ωB97X-D3(BJ) run on gaseous La(NMe2)3, name: tris(dimethylamido)lanthanum finished: charge on the La atom from Hirshfeld population analysis (HPA) = 0.87 e, Hirshfeld charge q(NMe2) of each dimethylamido ligand = -0.29 e